compound & case & functional & remark & binding energy E$_{b}$ of the carbon 1s level with respect to the vacuum level of the surface without adsorbates (calibrated to one measured line) [eV] \\
\hline
dried amorphous SiO2, with strained, exposed Si and 1.4 free OH per nm² & C atom (bonded to N and 3 C; one of 2 alike) of intact adsorbed SiH2(NHtBu)2, coverage 0.69 per nm² & HSE06 ΔSCF on r2SCAN+rVV10 geometries & its lab check passed, but had no case like this; one small patch, and a learned potential made the glass; the surface is metastable, as it has a lower form & 292.51 \\